GeMoS4 (Imma) by DFT (PBE) (remark: doubtful: it includes the strain energy of another functional's geometry) → ΔEf -0.37 eV per atom
Hf3SiSe8 (C2/m) by DFT-LDA → ΔEf -0.95 eV per atom
WNbSe4 (P-6m2) by DFT-LDA (remark: doubtful: it includes the strain energy of another functional's geometry) → ΔEf -0.73 eV per atom
Sn2GeSi3N8 (Pm) by SevenNet-l3i5 (machine-learned potential) → ΔEf -0.39 eV per atom
CsKNb2O6 (P4/mmm) by DFT (PBE) (remark: doubtful: it includes the strain energy of another functional's geometry) → ΔEf -2.38 eV per atom
Ir2NiGe2Si (P3m1) by MACE-MPA-0 (machine-learned potential) → ΔEf -0.15 eV per atom
Ti4SeTe7 (P3m1) by SevenNet-l3i5 (machine-learned potential) (remark: doubtful: it includes the strain energy of another functional's geometry) → ΔEf -0.74 eV per atom
ZnCd3O4 (Pm-3m) by DFT (PBE) → ΔEf -1.02 eV per atom
InAlPSb (P3m1) by MS2 (remark: doubtful: it includes the strain energy of another functional's geometry) → ΔEf -0.24 eV per atom
ordered ZnS0.8Se0.2 (I-4m2) by PBEsol+D3(BJ) → ΔEf -0.77 eV per atom
BaSrTi2O6 (Fm-3m) by DFT (PBEsol) → ΔEf -3.24 eV per atom
ordered Sn0.5Ge0.25Si0.25 (P-4m2) by DFT (PBEsol) → ΔEf 0.08 eV per atom
Ba2TiMnO6 (P4/mmm) by RPBE (remark: not the ground state) → ΔEf -2.60 eV per atom
HfPd4Te5Se5 (P3m1) by PET-OMat-S (machine-learned potential) (remark: doubtful: it includes the strain energy of another functional's geometry) → ΔEf -0.39 eV per atom
SnSSe (P21/m) by PBE+D3(BJ) → ΔEf -0.46 eV per atom
Zr2Ti2Hf3Si5 (C2) by DFT (PBEsol) → ΔEf -0.48 eV per atom